Computed values

* isolated slab with 6 metal-atom layers built from bulk ferroelectric Pca21 HfO₂ in the (010) orientation, polar axis: c, supercell: 1x2, adsorbates: none: HSE06 on r²SCAN+rVV10 geometries (remark: not checked against measurements; the k-mesh can miss a band edge) bulk-referenced electron affinity (average of the two surfaces) 2.43 eV